Computed values

2-manganese tetraphosphide, under biaxial strain of -1% in the (010) plane; DFT-PBEsol (remark: without LO-TO splitting); highest Γ-point phonon frequency 561 1/cm